Calculated properties

Ba5Ga5Sn (P-6m2, #187), As dopant on a Sn site, 1 in 4 by r2SCAN => substitution energy -0.95 eV
BeCN2, (100) slab, about 9 Å thick (on the ordered crystal's own axes), with Si for the outermost C by WC => EA 4.36 eV
Sr2HfS4 (Pbam, #55), (100) face, 14.6 Å film by PET-MAD-S 1.6 (machine-learned potential) => surface energy σ 0.95 J/m^2
Sc2ZrAl5 (I4/mmm, #139), neutral Zr interstitial, 32-atom cell by r2SCAN+SOC => density of states within about 0.4 eV of the Fermi energy 0.534 states/eV per atom